DFT results

With PBEsol, we obtain for indium substituting for gallium in V6CrGa (space group Pm-3) (1 in 4) a substitution energy of 1.54 eV.